DFT results

A surface Hf atom (bonded to 6 O, and to F of the adsorbate; 1.6 Å below the adsorbate-free surface's top heavy atom) beside reacted CF2 (split into CHF (with H from the slab, on O) and F (on Hf)) on OH-terminated m-HfO2(-111) (terminal OH: 2.3 nm⁻², bridging OH: 2.3 nm⁻²) (at a coverage of 0.76/nm²) was studied in r²SCAN+rVV10 (remark: other products may be lower), where its shortest Hf-O bond distance equals 2.06 Å, its length of the longest hafnium–oxygen bond equals 2.64 Å and its Hf(surface)-F(adsorbate) bond distance equals 1.99 Å. Within r²SCAN+rVV10, a Hf atom (in H2HfO2; bonded to 2 O, and to 3 O of the surface) of the adsorbed product of the step O-H* + O-Hf(OH)3* → (O)2Hf(OH)2* + H2O (earlier: HfCl4 binds at O-H and loses Cl as HCl, then H2O replaces the grafted group's Cl with OH, releasing HCl (three times)) on amorphous SiO2 surface at a coverage of 4.1 OH per nm² (at a coverage of 0.69/nm²) (remark: one small patch, and a learned potential made the glass; the surface is metastable, as it has a lower form; the product may have lower forms) is found to have a shortest Hf-O bond distance of 1.90 Å, a length of the longest hafnium–oxygen bond of 1.98 Å, a length of the shortest bond from hafnium to surface oxygen of 2.00 Å, a longest Hf–O bond length to the surface of 2.24 Å and a z coordinate relative to the highest non-hydrogen atom of the slab without adsorbate of 0.5 Å. Within r²SCAN+rVV10, a Hf atom (bonded to 4 O, and to 3 O of the surface) of intact adsorbed Hf(OMe)4 on (0001)-oriented α-Al2O3 with its surface hydroxylated to 15.3 bridging OH per nm² (at a coverage of 0.73/nm²) is found to have a shortest Hf-O bond distance of 1.99 Å, a length of the longest hafnium–oxygen bond of 2.05 Å, a length of the shortest bond from hafnium to surface oxygen of 2.38 Å, a longest Hf–O bond length to the surface of 2.58 Å and a z coordinate relative to the highest non-hydrogen atom of the slab without adsorbate of 2.0 Å. Within r²SCAN+rVV10, a Hf atom (bonded to 4 O) of gaseous tetraethoxohafnium (Hf(OEt)4) (isolated molecule) is found to have a shortest Hf-O bond distance of 1.91 Å and a length of the longest hafnium–oxygen bond of 1.92 Å.